Q: What does LDA give for bcc Fe (Im-3m, #229)?
A: The elastic Debye temperature is 551.8 K.
When Fe (Im-3m) is measured, the Debye temperature is 467 K (α, bulk).

Task: estimate the LDA result for PbSi2CGe2 (Imm2, #44).
Answer: elastic Debye temperature 400.6 K

Q: What does PBEsol+U give for Li2S (P6_3/mmc, #194)?
A: The elastic Debye temperature is 464.4 K.

Q: What does PBE give for hcp Mg (P63/mmc) (started as hcp)?
A: The elastic Debye temperature is 408.6 K.
As measured, it has a Debye temperature of 330 K (hcp, 298 K, calorimetric).